We ran DFT-r2SCAN on Sc2InAlO6 (P-6m2) and found that its formation energy per atom is -3.1 eV/atom.
When Y2LuScO6 (R3, no. 146) (54% unlike-species pairs, R3 ordering) is calculated with DFT-PBE, the formation energy per atom is -3.6 eV/atom.
When Ni3Cu3Sn2 (Pmm2, no. 25) is calculated with DFT-PBE (remark: doubtful: it includes the strain energy of another functional's geometry), the formation energy per atom is 0.0 eV/atom.
We ran PET-OMat-S (machine-learned potential) on BeSc3PS4 (P-43m, no. 215) and found that its formation energy per atom is -1.4 eV/atom.
We ran PET-MAD-S 1.6 (machine-learned potential) on Y2NF2Br (P-6m2, no. 187) and found that its formation energy per atom is -3.1 eV/atom.
When GeSi9 (I-4m2, no. 119) is calculated with PET-OMAD-S (machine-learned potential), the formation energy per atom is 0.0 eV/atom.
When MgGeO2 (P4/nmm, no. 129) is calculated with rev-vdW-DF2, the formation energy per atom is -1.9 eV/atom.
When HfTaSe4 (C2/m) is calculated with PET-OMat-S (machine-learned potential) (remark: doubtful: it includes the strain energy of another functional's geometry), the formation energy per atom is -1.0 eV/atom.
We ran DFT-PBEsol on NaBiTe2 (R-3m, no. 166) and found that its formation energy per atom is -0.5 eV/atom.
We ran MACE-MPA-0 (machine-learned potential) on Fe3CoPtNi (P3m1, no. 156) and found that its formation energy per atom is -0.1 eV/atom.
When RuTiV2O8 (Imm2, no. 44) is calculated with r2SCAN+D3(BJ)-ATM, the formation energy per atom is -2.4 eV/atom.
We ran DFT (LDA) on Ge9Si (R3m, no. 160) and found that its formation energy per atom is 0.0 eV/atom.
We ran MACE-MPA-0 (machine-learned potential) on MgCdSn2O4 (Pm, no. 6) and found that its formation energy per atom is -1.6 eV/atom.
When rubidium hexafluoroplatinate(IV) (P-3m1, no. 164) is calculated with DFT-PBEsol (remark: doubtful: it includes the strain energy of another functional's geometry), the formation energy per atom is -2.2 eV/atom.
We ran DFT-r2SCAN on Hf2Zr2C3P (R-3m, no. 166) (remark: doubtful: it includes the strain energy of another functional's geometry) and found that its formation energy per atom is -1.2 eV/atom.
When Cr3Ge (Pm-3n, no. 223) is calculated with DFT-PBE (remark: doubtful: it includes the strain energy of another functional's geometry), the formation energy per atom is -0.1 eV/atom.
We ran DFT-PBE on Pt2InAs (Pmn21, no. 31) (remark: doubtful: it includes the strain energy of another functional's geometry) and found that its formation energy per atom is -0.3 eV/atom.
When PtIrSi (F-43m) is calculated with DFT-PBEsol, the formation energy per atom is -0.7 eV/atom.
We ran r2SCAN+D4 on Ga2AsSb (P3m1, no. 156) and found that its formation energy per atom is -0.3 eV/atom.
When SrZnRuO4 (I4mm) is calculated with MACE-MPA-0 (machine-learned potential), the formation energy per atom is -1.5 eV/atom.
When Hf5NbC4 (P-3m1) is calculated with DFT-PBE (remark: doubtful: it includes the strain energy of another functional's geometry), the formation energy per atom is -0.7 eV/atom.
When Co4GeAs (P-6m2, no. 187) is calculated with SevenNet-0 (machine-learned potential), the formation energy per atom is -0.1 eV/atom.
When MoVS2Se2 (P-6m2, no. 187) is calculated with DFT-PBEsol (remark: doubtful: it includes the strain energy of another functional's geometry), the formation energy per atom is -0.8 eV/atom.
We ran PBE+U on SrCo2Ge2O8 (P1) and found that its formation energy per atom is -2.0 eV/atom.